DFT results

[SCAN+rVV10] ZrSn3S7Se (space group P1), neutral S vacancy (site 6 of 7), 24-atom cell, from the pure elements (remark: doubtful: it includes the strain energy of another functional's geometry): ΔE_f = 1.73 eV
[PBEsol] ZnAu8Hf2 (space group Immm): bulk modulus B_0 = 161 GPa